| crystal | symmetry | theory | formation energy referenced to the Pna21 phases of LiGaO2 and LiGaS2 [meV atom⁻¹] |
|---|---|---|---|
| Li2Ga2S3O | Pc | DFT (PBEsol) | 25.82 |